Calculated properties

Crystal & Case & Method & Remark & O 1s BE shift (initial state only) vs. mean O BE of the defect-free film [eV] & Initial-state ΔBE(O 1s) vs. the same atom without the defect [eV] \\
\hline
amorphous-phase InGaZnO$_4$ & O atom (bonded to 2 In, 1 Ga and 1 Zn; 3.33 Å from the defect) at interstitial H (charge -1; as H on metal; nearest metals Zn at 1.6 Å, Zn at 1.8 Å, In at 2.7 Å, In at 2.7 Å and Zn at 3.2 Å) & r²SCAN & not checked against measurements; a learned potential made the glass; usually not the lowest form at this charge; includes a lasting rearrangement of the glass; without the cell's charged background, about 0.2 eV higher per unit of positive charge; with the core hole its sign may differ & 0.21 & 0.00 \\